Calculations on RbBi2O2F3 (Cmcm) with r²SCAN yield a net spin moment of 0.00 μB per atom.

With DD-r2SCANH with spin-orbit coupling, we obtain for Tl8B2Se6BrCl (P1) a calculated energy band gap of 2.02 eV.

With HSE06+D3, we obtain for Lu2O2S (P-3m1) a V/N of 15.0 Å3/atom.

With r²SCAN, we obtain for Li5BeGeSi (P-6m2) a ρ of 1.98 g/cm³, a cohesive energy of 2.75 eV per atom and an electronic density of states at the Fermi level N(EF) of 0.185 per eV per atom.

With r²SCAN, we obtain for BaThF6 (Pm-3) an E_f of -4.17 eV per atom.

With PBEsol, we obtain for CaPd5P (P4/mmm) a line resistivity at 8 nm linewidth and 300 K (square cross-section) of 25.0 μΩ-cm.

With r²SCAN, we obtain for NiRhAs (P4/nmm) a Drude plasma frequency calculated with r2SCAN of 3.31 eV, a r2SCAN square-wire resistivity ρ (w = 8 nm, T = 300 K) of 51.0 μΩ-cm, a phonon-limited resistivity at 77 K from the Ziman formula (r2SCAN) of 2.27 μΩ-cm, a temperature coefficient of resistivity (TCR) due to electron-phonon scattering at 300 K, calculated with r2SCAN of 0.36 % per K, a τ_Drude (300 K, r2SCAN) of 33.8 fs and a ratio of the largest to the smallest principal resistivity of 1.29.

Calculations on Li2Zn2In3P5 (I-4m2) with r2SCAN+rVV10 yield a ρ of 4.36 g/cm³, an energy above the convex hull of competing phases of 20 meV/atom and a cohesive energy of 3.17 eV per atom.

Calculations on Na3TaO4 (C2/m) with r²SCAN yield a static dielectric constant κ of 6.8.

Calculations on KCO (I4/mmm) with r²SCAN yield an E_f of -0.93 eV per atom.

Calculations on Cs2Mo3O9(SeO3) (P63) with r²SCAN yield a maximum longitudinal piezoelectric stress coefficient of 0.46 C m⁻², a largest d33 over all crystal orientations of 18.5 pC/N, a highest longitudinal piezoelectric g constant of 184.9 mV m/N, a maximum shear-mode piezoelectric charge coefficient of 40.9 pC/N, a dh of 8.4 pC/N and a largest squared coupling factor of the longitudinal thickness mode of 6.0 %.

With r2SCAN+rVV10, we obtain for KScTe2 (I4/mcm) a ρ of 4.07 g/cm³ and a cohesive energy of 3.86 eV per atom.

Calculations on Li2RhH3 (Immm) with isotropic Eliashberg theory in r2SCAN yield a r2SCAN superconducting transition temperature from isotropic Eliashberg theory of 0.7 K.

With PBE, we obtain for Ti4Mo2TcAg (P4mm) a ρ of 7.59 g/cm³, an energy above the convex hull of competing phases of 17 meV/atom, a cohesive energy of 5.57 eV per atom and an electronic density of states at the Fermi level N(EF) of 0.88 per eV per atom.

Calculations on Li11BiO7 (C2/c) with r²SCAN yield an E_f of -1.88 eV per atom.

With r2SCAN+rVV10, we obtain for KAgTe (Pnma) a calculated energy band gap of 1.04 eV.